Formula; Space group; System; Functional; Remark; Result
Mg₃PdGa₂Al₃; P6̄2m, #189; -; r2SCAN+rVV10; -; density of states within about 0.2 eV of the Fermi level 0.339 states/eV per atom
MgMnP(100); P4/nmm, #129; 3.7 Å film; hybrid DFT (HSE06); -; "density of states within about 0.2 eV of the Fermi level 0.120 states/eV per atom; spin polarisation near the Fermi level 90.73 %; largest spin moment on one atom 4.176 μB"
HfRhCuAl(110); F4̄3m, #216; 4.4 Å film; DFT (r2SCAN); -; density of states within about 0.2 eV of the Fermi level 0.959 states/eV per atom
NbW₄Mo₂(100); Fmm2, #42; 7.9 Å film; HISS; -; density of states within about 0.2 eV of the Fermi level 0.594 states/eV per atom
Zr₂PdAl(110); P4/mmm, #123; 6.4 Å film; hybrid DFT (HSE06); -; density of states within about 0.2 eV of the Fermi level 0.571 states/eV per atom
SrAu₂Cu(101̄0); R3̄m, #166; 7.7 Å film; TASK; doubtful; density of states within about 0.2 eV of the Fermi level 0.232 states/eV per atom
Rh₄InSn₆(001); I4̄2m, #121; 9.7 Å film; HISS; doubtful; density of states within about 0.2 eV of the Fermi level 0.375 states/eV per atom
CaPt₂AlSi(100); P4/nmm, #129; 4.1 Å film; optB88-vdW; doubtful; density of states within about 0.2 eV of the Fermi level 0.421 states/eV per atom
Ti₂Pt₃Zn₂(0001); R3̄m, #166; 13.2 Å film; OFR2; -; density of states within about 0.2 eV of the Fermi level 0.449 states/eV per atom
WIrCo₂(110); Cmcm, #63; 9.1 Å film; optB88-vdW; -; "density of states within about 0.2 eV of the Fermi level 0.955 states/eV per atom; spin polarisation near the Fermi level -11.13 %; largest spin moment on one atom 1.026 μB"
Ca₃Mg₄; I4/mmm, #139; -; vdW-DF-cx; doubtful; density of states within about 0.2 eV of the Fermi level 0.582 states/eV per atom
MgSc₄Ag; -; (101)-cut slab, about 13 Å thick, with Y for the outermost Sc; EV93; -; density of states within about 0.2 eV of the Fermi level 1.551 states/eV per atom
elemental phosphorus; P3̄m1, #164; -; rev-vdW-DF2; -; "density of states within about 0.2 eV of the Fermi level 0.195 states/eV per atom; mean Fermi velocity 6.679 10⁵ m/s"
Ta₄Rh; -; (110)-cut slab, about 10 Å thick ({310} on the underlying cubic axes), with V for the outermost Ta; hybrid DFT (HSE06); -; "density of states within about 0.2 eV of the Fermi level 0.538 states/eV per atom; spin polarisation near the Fermi level -12.12 %; largest spin moment on one atom 2.485 μB"
MgSc₂Co(110); P4/mmm, #123; 8.8 Å film; DFT-LDA; -; "density of states within about 0.2 eV of the Fermi level 0.871 states/eV per atom; largest spin moment on one atom 0.000 μB"
Zr4C2TeSe; P-6m2; (11-20) surface, 6.9 Å film; hybrid DFT (HSE06); -; density of states within about 0.2 eV of the Fermi level 0.397 states/eV per atom
La₃Mn₂N₅(100); Immm, #71; 3.6 Å film; DFT (PBEsol); not the ground state; "density of states within about 0.2 eV of the Fermi level 0.313 states/eV per atom; spin polarisation near the Fermi level 36.16 %; largest spin moment on one atom 3.058 μB"
Sc3CoCu2; Cmmm; (010) surface, 6.7 Å film; DFT (r2SCAN); -; density of states within about 0.2 eV of the Fermi level 0.584 states/eV per atom
B2 PtAl(110); -; 8.6 Å film; vdW-DF-cx; -; density of states within about 0.2 eV of the Fermi level 0.394 states/eV per atom
La2Au2Ga; P4/mbm; (100) surface, 3.9 Å film; TASK; -; density of states within about 0.2 eV of the Fermi level 0.759 states/eV per atom
Hf₂ZnC; -; (101̄0)-cut slab, about 8 Å thick (on the ordered crystal's own axes), with Pb for the outermost Zn; DFT-LDA; doubtful; density of states within about 0.2 eV of the Fermi level 0.544 states/eV per atom
Cu₄Al(0001); P3̄m1, #164; 20.3 Å film; hybrid DFT (HSE06); -; density of states within about 0.2 eV of the Fermi level 0.241 states/eV per atom
TiV₃(100); P4/nmm, #129; 8.9 Å film; MS-B86bl; -; density of states within about 0.2 eV of the Fermi level 1.253 states/eV per atom
Hf₅In₂(100); C2/m, #12; 18.9 Å film; DFT-LDA; -; density of states within about 0.2 eV of the Fermi level 1.041 states/eV per atom